DFT results

Task: estimate the r²SCAN result for the Cuᵢ defect in GeSiS₄ in I4̄ (remark: may include the filling of a band).
Answer: binding energy Eb of one inserted Cu atom -1.20 eV